Calculated properties

formula; system; method; remark; B effective coordination number; mean B bond length [Å]; Hf effective coordination number; mean Hf bond length [Å]; O effective coordination number; mean O bond length [Å]
t-HfO2:B (P42/nmc) with 6.25% B on the cation sublattice and 1.56% charge-compensating V_O on the O sublattice; stress-free, one quasi-random Hf30B2O63 cell; r2SCAN+rVV10; the tetragonal cell is distorted, and is tetragonal only on average; 3.0; 1.405; 6.4; 2.121; 3.1; 2.052